{"formula": "amorphous SiO₂ film surface with an areal OH density of 4.1/nm²", "case": "tetrakis(ethylmethylamido)hafnium adsorbed on a full inhibitor layer of trimethoxy(propyl)silane (bound by Si(nPr)(OMe)3 + H* → SiC5H13O2* + CH4O; 2.8 per nm²), less one molecule per cell,, 1.45 nm² periodic slab model", "xc": "rev-vdW-DF2//r2SCAN+rVV10", "remark": "not checked against measurements; crowded by its periodic images; one patch of a glass that a learned potential made; the slab has a lower form", "molecular adsorption energy (negative if bound) [eV]": -1.01}